Calculated properties

formula & system & functional & remark & result \\
\hline
F-terminated amorphous SiO$_2$ (4.1 F nm⁻²) & C atom (bonded to 2 H and 2 C; one of 2 alike) of intact adsorbed BuNH2, surface concentration Γ = 0.69 nm⁻² & HSE06 ΔSCF on r²SCAN+rVV10 geometries & not checked against measurements; one small patch, and a learned potential made the glass; the surface is metastable, as it has a lower form & core-level C 1s binding-energy shift (relative to C bonded to 2 H and 2 C in gaseous BuNH2, a mean over 2 such atoms) 0.61 eV \\
Mo(110)-(2×1)-O (θ = 1/2, 3-fold hollow sites) & C atom (in C5HF6O2; bonded to O and 2 C; one of 2 alike) of reacted hexafluoroacetylacetone (enol) (split into C5HF6O2 (on Mo) and H (on O)), surface concentration Γ = 0.89 nm⁻² & r²SCAN ΔSCF on r²SCAN+rVV10 geometries & not checked against measurements; other products may be lower & core-level C 1s binding-energy shift (relative to C bonded to O and 2 C in gaseous Hhfac, a mean over 2 such atoms, after adding the adsorbate-free surface's work function) -4.58 eV; initial-state part of the C 1s shift (relative to C bonded to O and 2 C in gaseous Hhfac, a mean over 2 such atoms, after adding the adsorbate-free surface's work function) -0.82 eV; final-state (screening) part of the C 1s shift (relative to C bonded to O and 2 C in gaseous Hhfac, a mean over 2 such atoms, after adding the adsorbate-free surface's work function) -3.76 eV \\
bare θ-TaN(0001), ending in Ta & C atom (in C3H7O; bonded to 3 H and C; one of 2 alike) of reacted iPrOH (split into C3H7O (on Ta) and H (on Ta)), surface concentration Γ = 1.12 nm⁻² & r²SCAN ΔSCF on r²SCAN+rVV10 geometries & not checked against measurements; the surface is metastable, as it has a lower form; other products may be lower & core-level C 1s binding-energy shift (relative to C bonded to 3 H and C in gaseous iPrOH, a mean over 2 such atoms, after adding the adsorbate-free surface's work function) -0.71 eV; initial-state part of the C 1s shift (relative to C bonded to 3 H and C in gaseous iPrOH, a mean over 2 such atoms, after adding the adsorbate-free surface's work function) 1.48 eV; final-state (screening) part of the C 1s shift (relative to C bonded to 3 H and C in gaseous iPrOH, a mean over 2 such atoms, after adding the adsorbate-free surface's work function) -2.19 eV \\
bare monoclinic ZrO2(-111) & C atom (bonded to O and Co, and to O of the surface) of intact adsorbed CoCp(CO)2, coverage 0.75 per nm² & r²SCAN ΔSCF on r²SCAN+rVV10 geometries & not checked against measurements; less sure, as electrons probably drifted into a level that the hole pulls down & core-level C 1s binding-energy shift (relative to C bonded to O and Co in gaseous CoCp(CO)2) -0.90 eV; final-state (screening) part of the C 1s shift (relative to C bonded to O and Co in gaseous CoCp(CO)2) -1.67 eV \\
AlN(10-10) with coadsorbed OH and H, one on each first-layer Al and N atom, respectively & C atom (in C2H6In; bonded to 3 H and In; one of 2 alike) of the adsorbed product of the step O-H* + InMe3 → O-InMe2* + CH4, surface concentration Γ = 1.08 nm⁻² & HSE06 ΔSCF on r²SCAN+rVV10 geometries & not checked against measurements; the surface is metastable, as it has a lower form; the product may have lower forms & C 1s CLS (ref.: C bonded to 3 H and In in InMe3 gas) -0.78 eV \\
clean α-Al$_2$O$_3$(1-102) & C atom (in C2H3O2; bonded to 2 O and C) of reacted acetic acid (split into C2H3O2 (on Al) and H (on O)), surface concentration Γ = 0.82 nm⁻² & HSE06 ΔSCF on r²SCAN+rVV10 geometries & not checked against measurements; other products may be lower; less sure, as electrons probably drifted into a level that the hole pulls down & C 1s BE shift (reference: C attached to C and 2 O in AcOH vapor) -0.64 eV \\
amorphous HfO2 with 6.7 OH per nm² & C atom (bonded to 3 H and C; one of 4 alike) of intact adsorbed SiH3(NiPr2), coverage 0.84 per nm² & PBEsol ΔSCF on r²SCAN+rVV10 geometries & not checked against measurements; one small patch, and a learned potential made the glass & C 1s BE shift (reference: C attached to C and 3 H in SiH$_3$(NiPr$_2$) vapor) -0.55 eV \\
Ru(0001) with a quarter monolayer of atomic oxygen adsorbed at hcp hollows in a (2×2) arrangement & C atom (bonded to 3 H and C; one of 3 alike) of intact adsorbed (3-aminopropyl)triethoxysilane, surface concentration Γ = 0.57 nm⁻² & PBEsol ΔSCF on r²SCAN+rVV10 geometries & not checked against measurements; the hole is probably overscreened in this small cell; a charge-transfer final state, so the main line may lie higher & core-level C 1s binding-energy shift (relative to C bonded to 3 H and C in gaseous APTES, after adding the adsorbate-free surface's work function) 0.92 eV \\